## Tl₂MnOsO₆ [Fm-3m, #225]
HSE06 results
calculated energy gap: 0.2 eV

## CaIr(BO₃)₂ [R-3, #148]
r2SCAN results
magnetic moment: 0.0 μ_B/atom

## L10 NiPt [P4/mmm, #123]
r2SCAN results
nickel electric field gradient (V_zz): 2.82 ×10²¹ V/m²
Ni quadrupolar asymmetry parameter η_Q: 0.00
absolute value of eQV_zz/h at the nickel nucleus: 11.0 MHz
Ni NQR frequency ν_NQR (highest line): 5.52 MHz

## V₃Ir₄Al₈ [Pm-3m, #221]
r2SCAN results
Re ε_r at 633 nm wavelength: -1.3
imaginary part of the dielectric constant at a wavelength of 633 nm: 12